Computed values

compound	symmetry	system	functional	remark	result
Li1 Mn1 O8 Sc1 Ti3	R3m	double counting: following, bands: pbesol, kelvin: 600	PBEsol+DMFT at 600 K, paramagnetic, with an assumed rate for phonons	with mostly assumed scattering	dc resistivity ρ at T = 600 K (DMFT) 311 micro-ohm cm; thermoelectric power calculated within DMFT at 600 K -20 uV/K
B4 Hf1 Mn1	Cmmm	-	r2SCAN+DMFT at 600 K with a fixed double counting, paramagnetic, with an assumed rate for phonons	with mostly assumed scattering	dc resistivity ρ at T = 600 K (DMFT) 53 micro-ohm cm; paramagnetic DMFT Seebeck coefficient at 600 K -23 uV/K